[r²SCAN] monoclinic In₂Al₂N₃P [Cm, #8]: V/N = 15 Å3/atom
[PBEsol] cubic Al₈AsN₇ [F4̄3m, #216]: bulk elastic modulus = 168 GPa
[PBEsol] monoclinic CuNiO₂ [C2/m, #12], -0.5% equibiaxial strain in (001): density of states within about 0.2 eV of the Fermi energy = 0.318 states/eV per atom, mean Fermi speed = 2.479 10⁵ m/s, spin polarization P close to the Fermi level = 82.72 %, highest spin moment of any atom = 1.087 Bohr magnetons, E_strain = 0.339 meV atom⁻¹, average in-plane stress (tensile positive) = -1.143 GPa
[PBEsol] trigonal AgSnSb [P3m1, #156]: V/N = 24 Å3/atom
[PBEsol] orthorhombic Rb₂TaNbS₆ [Imm2, #44]: bulk elastic modulus = 29 GPa
[HISS] trigonal GaAlWO₆ [P3̄1c, #163], using the InAlWO₆ cell parameters: theoretical smallest direct gap = 4.539 eV
[HSE06] rhombohedral BaMgTe₂ [R3m, #160]: theoretical energy gap = 2.1 eV
[TASK] BaSrCa2Sb2O [I4mm], -3.6% biaxial strain in the (001) plane, other dimensions held: theoretical smallest direct gap = 1.456 eV
[r2SCAN+D3(BJ)] trigonal Ti₂Mo₂S₅Se₃ [P3m1, #156], +2.25% [112̄0]/[11̄00] shear strain: lowest zone-center optical phonon frequency (negative if imaginary) = 16.46 cm^-1
[rev-vdW-DF2] rhombohedral Ca₂RhAl₃ [R3̄m, #166]: V/N = 20 Å3/atom
[r²SCAN] MgYAuCu [F-43m]: crystal density = 7.997 g/cc, average distance from each atom to its closest neighbor = 2.932 angstrom, lattice constant a = 6.771 angstrom, ⟨d⟩ from the Au site to its 8 NNs = 2.932 angstrom
[PBEsol] cubic lead diselenide [Pa3̄, #205], +2.4% equibiaxial strain in (111): E_strain = 2.674 meV atom⁻¹, average in-plane stress (tensile positive) = 0.604 GPa
[r²SCAN] monoclinic zirconium disulphide [C2/m, #12]: V/N = 23 Å3/atom
[LDA] rhombohedral Na₂YAgI₆ [R3, #146]: average electron effective mass = 1.01 m0
[PBEsol] KGaGe [P63/mmc]: lowest zone-center optical phonon frequency (negative if imaginary) = 40.64 cm^-1
[GLLB-SC] monoclinic CdBe₃S₂Te₂ [Pm, #6]: theoretical smallest direct gap = 2.326 eV
[GAM] tetragonal K₂NaOBr [P4/mmm, #123] (remark: without LO-TO splitting): highest phonon wavenumber at q = 0 (without LO–TO splitting) = 383 cm^-1
[MACE-MPA-0+D3(BJ) (machine-learned potential)] hexagonal CaCdOTe [P6₃mc, #186]: shear modulus (VRH average) = 22.10 GPa, E_Hill = 58.23 GPa, elastic constant C11 = 78.35 GPa, elastic constant C12 = 38.09 GPa, elastic constant C13 = 40.11 GPa, elastic constant C33 = 85.93 GPa
[r2SCAN0] Ba4Hg2BiAsSb2 [Pm]: V/N = 37 Å3/atom
[r²SCAN] tetragonal TaVMoRu [P4mm, #99]: enthalpy of formation = -0.3 eV/atom
[PET-MAD-S 1.6 (machine-learned potential)] rhombohedral potassium hexafluorobromate(V) [R3̄, #148]: enthalpy of formation = -1.6 eV/atom
[r²SCAN] trigonal InGaAl₄P₆ [P3m1, #156]: static relative permittivity = 10
[r²SCAN] La2GaAl2Ge [P-6m2], +1% biaxial strain in the (0001) plane (remark: without LO-TO splitting): highest phonon wavenumber at q = 0 (without LO–TO splitting) = 333 cm^-1
[r²SCAN] Mg2STe [R3m], +3% shear strain between [1-100] and [0001]: E_strain = 1.032 meV atom⁻¹, shearing stress (τ) = 0.398 GPa